DFT results

mBEEF gives Ta2Ni12Si7 (P-3, trigonal) an electronic density of states near the Fermi level (within about 0.4 eV) of 0.555 states/eV per atom.
LDA predicts that In4Al2N3Sb3 (P3m1, trigonal) (1 GPa) has an electronic density of states near the Fermi level (within about 0.4 eV) of 0.358 states/eV per atom.
N12 gives Cr6FeCoB4 (Amm2, orthorhombic) ((001) biaxial strain, ε = -0.8%) an electronic density of states near the Fermi level (within about 0.4 eV) of 0.806 states/eV per atom.
r2SCAN-L gives V15Cr (Cmmm, orthorhombic) an electronic density of states near the Fermi level (within about 0.4 eV) of 1.584 states/eV per atom.